Within HSE06 on r2SCAN geometries, a Ga atom (bonded to 4 O; 3.65 Å from the defect) at an O vacancy with one H 2.5 Å away (charge -1; as H on metal; the missing O was bonded to 2 Ga and 2 Zn; the metals nearest to the vacant site are Zn at 1.6 Å, Ga at 2.1 Å, Ga at 2.2 Å, Zn at 2.4 Å and Ga at 3.6 Å) in a-GaZnO (Ga:Zn = 2:1) (remark: such values missed their lab check; a learned potential made the glass; metals trap two of the electrons) is found to have a ⁷¹Ga quadrupolar coupling constant C_Q of -11.3 MHz.

Within LAK on r2SCAN geometries, a Ga atom (bonded to 5 O; 3.35 Å from the defect) at an O vacancy holding two H (charge 0; as two H on metals; the missing O was bonded to 2 In, 1 Ga and 1 Zn; nearest metals Zn at 2.1 Å, In at 2.2 Å, Ga at 2.3 Å, In at 2.4 Å and In at 3.3 Å) in amorphous mixed oxide of indium, gallium and zinc in the atomic proportions 1:2:1 (remark: such values missed their lab check; a learned potential made the glass) is found to have a ⁷¹Ga quadrupolar coupling constant C_Q of -19.2 MHz.

Within r2SCAN, a Ga atom (bonded to 5 O; 2.77 Å from the defect) at an O vacancy holding one H (charge -1; as H on metal; the missing O was bonded to 3 In and 1 Ga; nearest metals Ga at 1.7 Å, In at 1.9 Å, In at 2.4 Å, In at 2.5 Å and In at 3.6 Å) in a-InGaO (In:Ga = 3:1) (remark: such values missed their lab check; a learned potential made the glass; it may ionize in a larger cell; metals trap two of the electrons, and in HSE06 such forms are almost never as stable as charge +1) is found to have a ⁷¹Ga quadrupolar coupling constant C_Q of 6.1 MHz and an electric field gradient asymmetry parameter of 0.30.

A Ga atom (bonded to 4 O; 2.96 Å from the defect) at interstitial H (charge -1; as H on metal; nearest metals Ga at 1.6 Å, Ga at 1.9 Å, Ga at 2.9 Å, Ga at 3.0 Å and Ga at 3.4 Å) in am-Ga2O3 was studied in HSE06 on r2SCAN geometries (remark: such values missed their lab check; a learned potential made the glass; usually not the lowest form at this charge; includes a lasting rearrangement of the glass), where its ⁷¹Ga quadrupolar coupling constant C_Q equals -21.3 MHz.

A Ga atom (bonded to 4 O; 2.89 Å from the defect) at interstitial H (charge -1; as H on metal; nearest metals Ga at 1.6 Å, In at 1.9 Å, Ga at 2.9 Å, In at 3.3 Å and Ga at 3.4 Å) in amorphous mixed oxide of indium, gallium and zinc in the atomic proportions 2:3:1 was studied in LAK on r2SCAN geometries (remark: such values missed their lab check; a learned potential made the glass; usually not the lowest form at this charge; includes a lasting rearrangement of the glass), where its ⁷¹Ga quadrupolar coupling constant C_Q equals 16.0 MHz.

Within HSE06 on r2SCAN geometries, a Ga atom (bonded to 4 O; 3.39 Å from the defect) at interstitial H (charge -1; as H on metal; nearest metals Zn at 1.6 Å, Zn at 1.8 Å, Ga at 2.8 Å, Zn at 2.9 Å and Zn at 2.9 Å) in amorphous Ga-Zn oxide (Ga:Zn = 1:1) (remark: such values missed their lab check; a learned potential made the glass; usually not the lowest form at this charge) is found to have a ⁷¹Ga quadrupolar coupling constant C_Q of 12.5 MHz.

Within HSE06 on r2SCAN geometries, a Ga atom (bonded to 4 O at 1.82 to 1.86 Å) (the highest in coupling of 3 such) in amorphous In-Ga-Zn oxide (In:Ga:Zn = 1:3:2) (defect-free, quenched sample 8) (remark: such values missed their lab check; a learned potential made the glass) is found to have a ⁷¹Ga quadrupolar coupling constant C_Q of 16.5 MHz.

Within r2SCAN, a Ga atom (neighbours O at 1.84, 1.89 and 1.91 Å; H at 1.52 Å; nearest metal Ga at 2.68 Å; 1.52 Å from the defect) at an O vacancy holding one H (charge -1; as H on metal; the missing O was bonded to 2 In and 2 Ga; nearest metals In at 1.8 Å, Ga at 2.0 Å, In at 2.1 Å, Ga at 2.5 Å and Ga at 3.7 Å) in a-InGaO (In:Ga = 1:2) (remark: such values missed their lab check; a learned potential made the glass; metals trap two of the electrons, and in HSE06 such forms are almost never as stable as charge +1; the sign means little, as η is near 1) is found to have a ⁷¹Ga quadrupolar coupling constant C_Q of 28.0 MHz and an electric field gradient asymmetry parameter of 0.94.

A Ga atom (bonded to 4 O; to 5 O without the defect; 2.29 Å from the defect) at an O vacancy (charge +2; the missing O was bonded to 2 In and 2 Ga; nearest metals In at 2.2 Å, Ga at 2.3 Å, Ga at 2.4 Å, In at 2.7 Å and Ga at 3.3 Å) in am-InGaZnO4 was studied in HSE06 on r2SCAN geometries (remark: such values missed their lab check; a learned potential made the glass), where its ⁷¹Ga quadrupolar coupling constant C_Q equals 11.6 MHz.

Within HSE06 on r2SCAN geometries, a Ga atom (bonded to 4 O at 1.79 to 1.96 Å) in amorphous mixed oxide of indium, gallium and zinc in the atomic proportions 1:4:1 (pristine, quenched model 7) (remark: such values missed their lab check; a learned potential made the glass) is found to have a ⁷¹Ga quadrupolar coupling constant C_Q of 30.3 MHz.

A Ga atom (bonded to 4 O; 2.87 Å from the defect) at interstitial H (charge -1; as H on metal; nearest metals Ga at 1.5 Å, Ga at 2.3 Å, Ga at 2.9 Å, Ga at 3.3 Å and In at 3.4 Å) in a-InGaO (In:Ga = 1:5) was studied in HSE06 on r2SCAN geometries (remark: such values missed their lab check; a learned potential made the glass; usually not the lowest form at this charge), where its ⁷¹Ga quadrupolar coupling constant C_Q equals -26.9 MHz.

Within HSE06 on r2SCAN geometries, a Ga atom (bonded to 4 O at 1.81 to 1.93 Å) in amorphous Ga-Zn oxide (Ga:Zn = 5:1) (defect-free, quenched sample 4) (remark: such values missed their lab check; a learned potential made the glass) is found to have a ⁷¹Ga quadrupolar coupling constant C_Q of 20.8 MHz.

Within LAK on r2SCAN geometries, a Ga atom (bonded to 5 O; 3.60 Å from the defect) at interstitial H (charge -1; as H on metal; nearest metals Zn at 1.6 Å, Zn at 1.7 Å, Zn at 2.3 Å, Zn at 2.5 Å and Ga at 2.9 Å) in amorphous Ga-Zn oxide (Ga:Zn = 1:2) (remark: such values missed their lab check; a learned potential made the glass; usually not the lowest form at this charge; the sign means little, as η is near 1) is found to have a ⁷¹Ga quadrupolar coupling constant C_Q of -25.9 MHz.

Within HSE06 on r2SCAN geometries, a Ga atom (bonded to 4 O; 3.05 Å from the defect) at interstitial H (charge -1; as H on metal; nearest metals In at 1.9 Å, In at 2.3 Å, Ga at 3.0 Å, Ga at 3.1 Å and In at 3.2 Å) in a-InGaO (In:Ga = 2:1) (remark: such values missed their lab check; a learned potential made the glass; usually not the lowest form at this charge) is found to have a ⁷¹Ga quadrupolar coupling constant C_Q of -14.5 MHz.

Within HSE06 on r2SCAN geometries, a Ga atom (bonded to 5 O; 3.85 Å from the defect) at an O vacancy holding two H (charge 0; as two H on metals; the missing O was bonded to 4 In; nearest metals In at 2.1 Å, In at 2.2 Å, In at 2.4 Å, In at 2.6 Å and In at 3.8 Å) in amorphous mixed oxide of indium, gallium and zinc in the atomic proportions 3:1:1 (remark: such values missed their lab check; a learned potential made the glass; the structure isn't a minimum in HSE06) is found to have a ⁷¹Ga quadrupolar coupling constant C_Q of -17.8 MHz.

Within HSE06 on r2SCAN geometries, a Ga atom (bonded to 4 O at 1.80 to 1.89 Å) in amorphous In-Ga-Zn oxide (In:Ga:Zn = 2:1:3) (defect-free, quenched sample 6) (remark: such values missed their lab check; a learned potential made the glass) is found to have a ⁷¹Ga quadrupolar coupling constant C_Q of 17.6 MHz.

Within LAK on r2SCAN geometries, a Ga atom (bonded to 5 O; 2.38 Å from the defect) at interstitial H (charge -1; as a hydroxyl; nearest metals Ga at 2.4 Å, Ga at 2.5 Å, In at 2.6 Å, In at 2.9 Å and Ga at 3.3 Å) in amorphous mixed oxide of indium, gallium and zinc in the atomic proportions 3:2:1 (remark: such values missed their lab check; a learned potential made the glass; metals trap two of the electrons, and in HSE06 such forms are almost never as stable as charge +1; the sign means little, as η is near 1) is found to have a ⁷¹Ga quadrupolar coupling constant C_Q of -22.4 MHz.

A Ga atom (bonded to 5 O at 1.90 to 2.09 Å) in a-InGaO (In:Ga = 1:1) (pristine, quenched model 6) was studied in HSE06 on r2SCAN geometries (remark: such values missed their lab check; a learned potential made the glass), where its ⁷¹Ga quadrupolar coupling constant C_Q equals 15.8 MHz.

A Ga atom (bonded to 4 O; 3.13 Å from the defect) at an O vacancy with one H 3.8 Å away (charge -1; as H on metal; the missing O was bonded to 1 In, 1 Ga and 2 Zn; the metals nearest to the vacant site are Zn at 1.6 Å, In at 1.6 Å, Zn at 2.1 Å, Zn at 2.4 Å and Ga at 2.9 Å) in amorphous mixed oxide of indium, gallium and zinc in the atomic proportions 1:1:4 was studied in HSE06 on r2SCAN geometries (remark: such values missed their lab check; a learned potential made the glass; it may ionize in a larger cell; metals trap two of the electrons, and in HSE06 such forms are almost never as stable as charge +1), where its ⁷¹Ga quadrupolar coupling constant C_Q equals 8.0 MHz.

Within r2SCAN, a Ga atom (bonded to 4 O; 3.93 Å from the defect) at an O vacancy (charge 0; the missing O was bonded to 2 In, 1 Ga and 1 Zn; nearest metals Zn at 1.7 Å, Ga at 2.0 Å, In at 2.4 Å, In at 2.6 Å and Ga at 3.2 Å) in amorphous In-Ga-Zn oxide (In:Ga:Zn = 4:1:1) (remark: such values missed their lab check; a learned potential made the glass) is found to have a ⁷¹Ga quadrupolar coupling constant C_Q of 27.8 MHz and an electric field gradient asymmetry parameter of 0.77.

Within r2SCAN, a Ga atom (bonded to 4 O; 3.96 Å from the defect) at an O vacancy holding one H (charge +1; as H on metal; the missing O was bonded to 4 Zn; nearest metals Zn at 2.0 Å, Zn at 2.0 Å, Zn at 2.9 Å, Zn at 2.9 Å and Zn at 3.3 Å) in amorphous mixed oxide of indium, gallium and zinc in the atomic proportions 1:3:6 (remark: such values missed their lab check; a learned potential made the glass; the sign means little, as η is near 1) is found to have a ⁷¹Ga quadrupolar coupling constant C_Q of 9.9 MHz and an electric field gradient asymmetry parameter of 0.90.

Within r2SCAN, a Ga atom (bonded to 4 O; to 5 O without the defect; 2.05 Å from the defect) at an O vacancy holding one H (charge +1; as H on metal; the missing O was bonded to 2 In and 1 Ga; nearest metals In at 2.0 Å, Ga at 2.0 Å, In at 2.1 Å, Ga at 3.2 Å and Zn at 3.6 Å) in amorphous In-Ga-Zn oxide (In:Ga:Zn = 2:1:2) (remark: such values missed their lab check; a learned potential made the glass; includes a lasting rearrangement of the glass) is found to have a ⁷¹Ga quadrupolar coupling constant C_Q of 21.5 MHz and an electric field gradient asymmetry parameter of 0.61.